RaAg2HgSb2 [P21/m], element: Sb by r2SCAN+rVV10 → principal EFG component Vzz at Sb -38.70 10²¹ V/m², Sb quadrupolar asymmetry parameter ηQ 0.31, magnitude of e²Qq/h for ¹²¹Sb 508.1 MHz, highest nuclear quadrupole resonance frequency of ¹²¹Sb 149.6 MHz